DFT results

The Hg_Al defect in alpha-Al2O3 (net spin 1 μB at charge -2 and 0 μB at charge -3) was studied in HSE06 (remark: such energies were too low in their lab check), where its vertical absorption energy for exciting an electron from the defect at charge -3 to the conduction band equals 2.13 eV and its vertical transition energy for radiative hole capture, initial charge state -3 equals 5.98 eV.
Within HSE06, the S_C-N_i associate in 4H-SiC (on the hexagonal site of C, net spin 0 μB at charge +1 and 1 μB at charge 0, in a metastable form at charge 0) (remark: one charge is never the lowest (negative U); such energies were too low in their lab check) is found to have a vertical absorption energy for exciting an electron from the defect at charge 0 to the conduction band of 0.80 eV and a vertical transition energy for radiative hole capture, initial charge state 0 of 2.34 eV.
Within DD-r²SCAN, the Rh_Hf defect in HfZrO4 [Pc] (net spin 0 μB at charge -3 and 1 μB at charge -4, in a metastable form at charge -3) (remark: it has rearranged away from the named sites; a lower electronic state was found; one charge is never the lowest (negative U); such values missed their lab check) is found to have a vertical absorption energy for exciting an electron from the defect at charge -4 to the conduction band of 2.84 eV.
Within HSE06, the In_Ge-In_Ge associate in diamond-cubic Ge (net spin 1 μB at charge -1 and 0 μB at charge -2) (remark: the pair isn't bound at some charges; such energies were too low in their lab check) is found to have a vertical absorption energy for exciting an electron from the defect at charge -2 to the conduction band of 0.33 eV, a vertical transition energy for radiative hole capture, initial charge state -2 of 0.46 eV and an E_opt (vertical), hole photoionization to the valence band from charge -1 of 0.76 eV.
The H_i defect in hexagonal GeO2 (net spin 1 μB at charge 0 and 0 μB at charge -1) was studied in HISS (remark: one charge is never the lowest (negative U); such values missed their lab check), where its vertical absorption energy for exciting an electron from the defect at charge -1 to the conduction band equals 4.66 eV and its vertical transition energy for radiative hole capture, initial charge state -1 equals 2.25 eV.
Within HSE06, the Ni_Ti defect in anatase (TiO2) (net spin 1 μB at charge +1 and 0 μB at charge 0) (remark: the same atoms are lower as another defect; a lower electronic state was found; the host also self-traps holes; such energies were too low in their lab check) is found to have an E_opt (vertical), hole photoionization to the valence band from charge +1 of 2.19 eV.
The N_Si-Se_Si associate in diamond cubic Si [Fd-3m] (net spin 0 μB at charge +1 and 1 μB at charge 0) was studied in HISS (remark: depends on the cell's size; such values missed their lab check), where its vertical absorption energy for exciting an electron from the defect at charge 0 to the conduction band equals 0.09 eV, its vertical transition energy for radiative hole capture, initial charge state 0 equals 1.34 eV and its E_opt (vertical), hole photoionization to the valence band from charge +1 equals 1.37 eV.
Within HSE06, the Zn_In-H_i associate in bixbyite In2O3 [Ia-3] (on the In site with 6 O neighbours at a mean 2.19 Å, net spin 1 μB at charge +1 and 0 μB at charge 0, in a metastable form at charge 0) (remark: the host also self-traps holes; such energies were too low in their lab check) is found to have an E_opt (vertical), hole photoionization to the valence band from charge +1 of 1.69 eV.
A substitutional vanadium impurity at the Ga site in monoclinic Ga2O3 (on the Ga site with 6 O neighbours at a mean 2.00 Å, net spin 0 μB at charge +2 and 1 μB at charge +1, in a metastable form at charge +2) was studied in HISS (remark: the host also self-traps holes; such values missed their lab check), where its E_opt (vertical), hole photoionization to the valence band from charge +2 equals 2.56 eV.
Within DD-r²SCAN, the Ni_La defect in A-type La2O3 (net spin 1 μB at charge -2 and 0 μB at charge -3) (remark: it has rearranged away from the named sites; a lower electronic state was found; such values missed their lab check) is found to have a vertical absorption energy for exciting an electron from the defect at charge -3 to the conduction band of 2.08 eV.
Within HISS, the Sb_Ga defect in zinc-blende GaP (net spin 0 μB at charge 0 and 1 μB at charge -1) (remark: such values missed their lab check) is found to have a vertical absorption energy for exciting an electron from the defect at charge -1 to the conduction band of 0.48 eV and a vertical transition energy for radiative hole capture, initial charge state -1 of 2.06 eV.
C on O's site in HfO2 [Pca21] (on the O site with 4 Hf neighbours at a mean 2.18 Å, net spin 0 μB at charge +4 and 1 μB at charge +3, in a metastable form at charge +3) was studied in r²SCAN (remark: it has rearranged away from the named sites; such energies were too low in their lab check), where its vertical absorption energy for exciting an electron from the defect at charge +3 to the conduction band equals 2.67 eV and its vertical transition energy for radiative hole capture, initial charge state +3 equals 2.27 eV.
The Ge_Si-P_Si associate in beta-Si3N4 (net spin 0 μB at charge -1 and 1 μB at charge -2, in a metastable form at charge -2) was studied in DD-r²SCAN (remark: it has rearranged away from the named sites; one charge is never the lowest (negative U); such values missed their lab check), where its vertical absorption energy for exciting an electron from the defect at charge -2 to the conduction band equals 2.53 eV and its vertical transition energy for radiative hole capture, initial charge state -2 equals 4.42 eV.
The H_i defect in 2H-WS2 [P63/mmc] (net spin 0 μB at charge +1 and 1 μB at charge 0, in a metastable form at charge +1) was studied in r²SCAN (remark: such energies were too low in their lab check), where its vertical absorption energy for exciting an electron from the defect at charge 0 to the conduction band equals 0.98 eV and its vertical transition energy for radiative hole capture, initial charge state 0 equals 0.11 eV.
The C_O defect in wurtzite ZnO [P63mc] (net spin 0 μB at charge +4 and 1 μB at charge +3) was studied in HISS (remark: the same atoms are lower as another defect; one charge is never the lowest (negative U); an unsure charge correction; such values missed their lab check), where its vertical absorption energy for exciting an electron from the defect at charge +3 to the conduction band equals 2.87 eV and its vertical transition energy for radiative hole capture, initial charge state +3 equals 0.59 eV.
The Sb_Si defect in Si2N2O [Cmc21] (net spin 1 μB at charge -2 and 0 μB at charge -3, in a metastable form at charge -3) was studied in HSE06 (remark: one charge is never the lowest (negative U); the same atoms are lower as another defect; such energies were too low in their lab check), where its vertical absorption energy for exciting an electron from the defect at charge -3 to the conduction band equals 2.31 eV and its vertical transition energy for radiative hole capture, initial charge state -3 equals 4.28 eV.